{"compound": "trigonal Sr2BaO3", "space_group": "P-3m1", "system": "O vacancy", "method": "the study of a defect (r²SCAN, against HSE06's band edges)", "defect formation energy E_f (EF at midgap, most favorable chemical potentials) [eV]": -1.10, "defect formation energy at mid-gap on the lowest-energy site under the most favorable growth conditions [eV]": -1.10}
{"compound": "cubic ordered Cd0.875Zn0.125Te", "space_group": "F-43m", "system": "substitutional Cu on the Cd site", "method": "r²SCAN+rVV10, against HSE06's band edges", "acceptor charge transition level referenced to the VBM [eV]": 0.57, "deepest defect transition level, from the nearer of the VBM and CBM [eV]": 0.57}
{"compound": "Y3In", "space_group": "P63/mmc", "method": "r²SCAN+rVV10", "largest local moment [Bohr magnetons]": 0.38, "magnetisation μ0M [T]": 0.18, "absolute value of the spin polarization at EF [%]": 61, "energetic preference for ferromagnetism over the lowest-lying alternative ordering [meV per magnetic atom]": 12}
{"compound": "orthorhombic Co2CrTi3", "space_group": "Cmmm", "method": "DFT (r2SCAN)", "shear modulus [GPa]": 72, "elastic modulus [GPa]": 183}
{"compound": "monoclinic Nb2Te3", "space_group": "C2/m", "system": "S interstitial defect", "method": "r²SCAN+rVV10", "lattice volume expansion due to a single sulfur interstitial [Å³]": 111.4, "change in total cell magnetisation on addition of one sulfur atom [Bohr magnetons]": 0.00}
{"compound": "TiPt2Cu", "space_group": "I4/mmm", "system": "(114) surface", "method": "DFT (r2SCAN)", "workfunction [eV]": 4.47}
{"compound": "Mn6FeZnN2", "space_group": "P4/mmm", "method": "DFT (r2SCAN)", "volumetric mass density [g/cm³]": 6.55, "energy relative to competing phases [meV per atom]": 41, "cohesive energy (E_coh) [eV per atom]": 3.81, "DOS at the Fermi level [per eV per atom]": 0.41}
{"compound": "Cu2CdSnTe2S2", "space_group": "C2", "system": "temperature: 300", "method": "r²SCAN+rVV10", "c-axis lattice thermal conductivity at 300 K from the Boltzmann transport equation with r2SCAN [W/mK]": 4.08}